Calculated properties

SnTiPtSe6 [R3] by rSCAN (remark: doubtful: it includes the strain energy of another functional's geometry) -> mixing enthalpy with respect to R3̄ SnPt₂Se₆ and R3̄ SnTi₂Se₆ 40.21 meV atom⁻¹